[DFT-PBE] La₂ScLuO₆ (Pm, no. 6), on the lattice of La2YLuO6: computed band gap = 3.86 eV
[vdW-DF] Sr2ZrTiO6 (Amm2) (remark: doubtful: it includes the strain energy of another functional's geometry): formation energy = -3.59 eV/atom
[HSE06@PBE] Ga₃AsP₂O₁₂ (C2, no. 5), +1.6% biaxial strain in the (100) plane: computed smallest direct gap = 6.024 eV
[GFN1-xTB (tight binding)] hcp Cu (P63/mmc), -0.8% biaxial strain in the (0001) plane: lowest optical phonon at the zone centre (negative if imaginary) = 63.56 cm⁻¹
[DFT-PBEsol] MgNiF₄ (Cmmm, no. 65): volume = 10.9 Å³/atom
[DFT-PBE] α-moly disilicide: formation energy = -0.49 eV/atom; vs measured: formation enthalpy = -132 kJ/mol
[PBE+U] TaVSe₅ (C2/m, no. 12): net magnetic moment = 0.23 μB/atom
[DFT (r2SCAN)] AgCu (P3m1, no. 156), -2.25% biaxial strain in the (11-20) plane (remark: doubtful): energy relative to the unstrained cell = 7.510 meV/atom
[DFT-PBEsol] Fe2CoPd2Ni (Amm2), +1.5% uniaxial strain along [010]: net magnetic moment = 1.50 μB/atom
[RPBE] Sr₂HfSnO₆ (P4/m, no. 83), at 8 GPa: volume = 13.5 Å³/atom
[DFT-PBE] K2ClF (P4/mmm): volume = 27.3 Å³/atom
[PET-OMat-S (machine-learned potential)] InGaBi₂ (P4/mmm, no. 123), +4.5% biaxial strain in the (001) plane (remark: doubtful: it relaxed to a cell whose proportions differ from the given one's by over 8%): energy relative to the unstrained cell = 17.22 meV/atom, mean in-plane stress, positive in tension = 2.180 GPa
[revTPSS] Ga₂AlAs₂Sb (Imm2, no. 44), +0.75% uniaxial strain along [100]: computed smallest direct gap = 0.564 eV
[r2SCAN+rVV10] Bi₂CoAlO₆ (Pmm2, no. 25) (remark: not the ground state): net magnetic moment = 0.40 μB/atom
[DFT-PBEsol] YVCu2Si4 (P4mm): volume = 14.8 Å³/atom
[PBE0] GeSiN₂O (Cc, no. 9), at 6 GPa: computed smallest direct gap = 6.389 eV
[DFT-PBEsol] spinel GeFe₂O₄, -0.75% biaxial strain in the (111) plane: lattice constant a = 8.331 Å, density = 5.707 g/cm³, mean distance to the nearest neighbour = 1.873 Å, shortest distance from O to its first shell of neighbours = 1.785 Å, longest distance from O to its first shell of neighbours = 1.786 Å; vs measured: unstrained GeFe2O4 (spinel, Fd-3m): a = 8.411 Å (normal spinel); unstrained GeFe2O4 (brunogeierite, Fd-3m): density = 5.51 g/cm³ (calculated from X-ray cell)
[DFT-PBEsol] CuPt-ordered GaAlAs₂: computed smallest direct gap = 0.807 eV
[PET-OMat-S (machine-learned potential)] Cu₂CdSn (P-6m2, no. 187), +1.2% biaxial strain in the (11-20) plane: energy relative to the unstrained cell = 0.784 meV/atom, mean in-plane stress, positive in tension = 0.471 GPa
[PET-OMat-S (machine-learned potential)] CoCu (C2/m, no. 12): volume = 11.4 Å³/atom
[PBE+D3(BJ)] MoSeTe (P63mc): hole mass (harmonic mean over directions) = 1.082 m_e, shear modulus (Hill average) = 41.30 GPa, Young's modulus (Hill average) = 98.52 GPa, elastic constant C11 = 159.2 GPa, elastic constant C12 = 34.63 GPa
[PET-OMAD-S (machine-learned potential)] BaNi₂As₂ (C2/m, no. 12), +1.2% biaxial strain in the (001) plane: volume = 19.7 Å³/atom
[DFT-PBE] TaNbCN (P4/mmm, no. 123): volume = 11.0 Å³/atom
[rev-vdW-DF2] Al₂B₂N₃Sb (Pmm2, no. 25): density = 3.768 g/cm³, mean distance to the nearest neighbour = 1.660 Å, lattice constant a = 3.210 Å, lattice constant b = 5.814 Å, lattice constant c = 5.652 Å, mean distance from the Sb site to its 2 nearest neighbours = 2.037 Å